{"compound": "Ca2LaNbO6", "space_group": "I4/m", "method": "DFT (PBEsol)", "formation energy [eV/atom]": -2.99}
{"compound": "hexagonal GaZnAu", "space_group": "P-62m, hexagonal", "method": "DFT-LDA", "remark": "doubtful: it includes the strain energy of another functional's geometry", "formation energy [eV/atom]": -0.16}
{"compound": "orthorhombic GaScN2", "space_group": "Pmc21, orthorhombic", "method": "SCAN+rVV10", "formation energy [eV/atom]": -1.27}
{"compound": "tetragonal Ir3CoNb4", "space_group": "I4/mmm, tetragonal", "method": "DFT (PBEsol)", "formation energy [eV/atom]": -0.40}
{"compound": "tetragonal Zn2BeMgO4", "space_group": "I-42m, tetragonal", "method": "hybrid DFT (HSE06)", "formation energy [eV/atom]": -2.11}
{"compound": "SrLaCuIn", "space_group": "F-43m", "method": "PET-MAD-S 1.6 (machine-learned potential)", "formation energy [eV/atom]": -0.27}
{"compound": "Mg3ZnO4", "space_group": "P4/mmm", "method": "r²SCAN+rVV10", "remark": "doubtful: it includes the strain energy of another functional's geometry", "formation energy [eV/atom]": -2.73}
{"compound": "monoclinic Cu3TlSe2", "space_group": "C2/m, monoclinic", "method": "DFT-LDA", "formation energy [eV/atom]": -0.11}
{"compound": "trigonal Cu2YLaO4", "space_group": "P-3m1, trigonal", "method": "BLYP", "formation energy [eV/atom]": -2.55}
{"compound": "orthorhombic Cu4LaCa", "space_group": "Imm2, orthorhombic", "method": "DFT (r2SCAN)", "formation energy [eV/atom]": -0.14}
{"compound": "rhombohedral Al3Ga4NP6", "space_group": "R3m, rhombohedral", "method": "SevenNet-0 (machine-learned potential)", "formation energy [eV/atom]": -0.45}
{"compound": "tetragonal Mo5Ta3", "space_group": "P4mm, tetragonal", "method": "hybrid DFT (HSE06)", "remark": "doubtful: it includes the strain energy of another functional's geometry", "formation energy [eV/atom]": -0.15}
{"compound": "cubic RhMnTiSi", "space_group": "F-43m, cubic", "method": "optB88-vdW", "formation energy [eV/atom]": -0.71}
{"compound": "YRu2P2", "space_group": "I4/mmm", "method": "BEEF-vdW", "formation energy [eV/atom]": -1.01}
{"compound": "trigonal Sn2MgSe2Te", "space_group": "P3m1, trigonal", "method": "PET-OMAD-S (machine-learned potential)", "formation energy [eV/atom]": -0.60}
{"compound": "trigonal Hf2YN3", "space_group": "P-3m1, trigonal", "method": "r²SCAN+D3(BJ)-ATM", "formation energy [eV/atom]": -2.01}
{"compound": "tetragonal GaPdRuHf", "space_group": "I-4m2, tetragonal", "method": "rSCAN", "formation energy [eV/atom]": -0.72}
{"compound": "hexagonal AgBa2LiP2", "space_group": "P-6m2, hexagonal", "method": "hybrid DFT (HSE06)", "formation energy [eV/atom]": -0.94}
{"compound": "cubic AlGaZnNi", "space_group": "F-43m, cubic", "method": "optB88-vdW", "formation energy [eV/atom]": -0.04}
{"compound": "tetragonal GeSi4C5", "space_group": "I-4m2, tetragonal", "method": "optB88-vdW", "remark": "doubtful: it includes the strain energy of another functional's geometry", "formation energy [eV/atom]": -0.16}
{"compound": "orthorhombic Al6AsSb5", "space_group": "Pmm2, orthorhombic", "method": "DFT (r2SCAN)", "formation energy [eV/atom]": -0.31}
{"compound": "LaCuAl6", "space_group": "P4/mmm", "method": "DFT (r2SCAN)", "formation energy [eV/atom]": -0.32}
{"compound": "rhombohedral AlCo2La", "space_group": "R-3m, rhombohedral", "method": "mBEEF", "formation energy [eV/atom]": -0.30}
{"compound": "orthorhombic CuSbTe2", "space_group": "Pnma, orthorhombic", "method": "DFT (PBEsol)", "formation energy [eV/atom]": -0.04}